Computed values

| Formula | Symmetry | System | Method | Remark | Static permittivity | measured |
|---|---|---|---|---|---|---|
| TiSn3C4 | P3m1, #156 | - | DFT-PBEsol | - | 17 | - |
| InAlWO6 | P-31c, #163 | +2% (0001) biaxial strain | r²SCAN+D3(BJ)-ATM | - | 24 | - |
| CaC2-type BaO2 | - | shear strain of +1.2% between the [001] and [110] directions | DFT-r2SCAN | - | 14 | unstrained BaO2 (I4/mmm): static permittivity = 10.7 (298 K, at 2 MHz) |
| Y2CF2 | P-3m1, #164 | - | DFT-PBEsol | doubtful | 28 | - |
| CsRbH4N2 | Pm, #6 | +3% (001) biaxial strain | DFT-PBEsol | - | 18 | - |
| AgInC4N4 | P-43m, #215 | at p = 3 GPa | DFT-PBEsol | - | 3 | - |
| monoclinic Cu2SiS3 | Cc, #9 | +1.2% strain applied along the [001] axis | DFT-PBEsol | doubtful | 11 | - |
| Cs2PtF4Cl2 | I4/mmm, #139 | +2% strain applied along the [001] axis | DFT-r2SCAN | - | 6 | - |